We ran MACE-MPA-0 (machine-learned potential) on Ta₂Pd₁₈InGa₃ [I4/mmm] and found that its elastic stiffness c44 is 86.58 GPa, its frequency of the highest optical mode at Γ in the computed cell is 233.1 cm^-1, its energy relative to the composition-weighted average of TaPd₉Ga₂ and TaPd₉In₂ in their I4/mmm forms is 1.697 meV atom⁻¹, its ν_VRH is 0.325, its longitudinal sound speed in the polycrystalline material is 4.728 km/s and its speed of sound (shear waves, polycrystal) is 2.408 km/s.

We ran r2SCAN on the neutral tin vacancy (VSn) (site 1 of 2) in MgFeSn₂O₆ [R3] (40-atom cell) and found that its average displacement of first-nearest-neighbor atoms away from the defect site is 0.214 Å and its maximum host-atom displacement Δr_max is 0.361 Å.

We ran PBEsol on the (001) surface of CdSe [P4₂/mnm] (8.6 Å film) and found that its EA is 4.27 eV. Experimentally, CdSe (P63mc) has an electron affinity of 4.95 eV (approximate value).

We ran HSE06 on SrInAlTe4 [P4/nbm] and found that its length of lattice vector a is 8.405 Å, its c is 7.036 Å, its mass density is 4.943 g/cm3, its mean nearest-neighbour distance is 2.786 Å and its minimum distance between any two atoms is 2.638 Å.

When the (100) surface of BaAu₂SnSb [I4̄m2] (4.7 Å film) is calculated with HSE06 (remark: doubtful: it includes the strain energy of another functional's geometry), the specific surface energy is 0.55 J m⁻².

We ran PBEsol on CaNi₄Sb₂ [P4₂/mnm] and found that its DOS within ~0.4 eV of EF is 0.856 states/eV per atom.

When silicon on the phosphorus site (SiP) (site 3 of 6) in In₃Ga₄P₆As [Imm2] (1 in 12) is calculated with r2SCAN, the substitutional energy is 1.91 eV.

We ran r2SCAN+SOC on the neutral rhodium vacancy (VRh) (4-fold site) in YRh₆Si₄ [P6̄m2] (33-atom cell, from the pure elements) (remark: doubtful: it includes the strain energy of another functional's geometry) and found that its formation enthalpy is 2.06 eV.